According to r2SCAN+rVV10, the reaction Bi (second layer) + Si (top layer) → Bi (top layer) + Si (second layer) (direct exchange between the top two layers; the two bonded atoms swap places directly, with no adatom or vacancy to help) on clean Si(001)-2×1 with +3.0% in-plane biaxial strain (slab model with a 2.51 nm² lateral cell) (remark: a bare dimer is flat rather than buckled in some state; its electronic state is in doubt; on this stretched face a flat dimer may be lower) has a zero-point correction to the activation barrier from an intermediate of -0.02 eV and a zero-point vibrational contribution to the energy of reaction of 0.02 eV.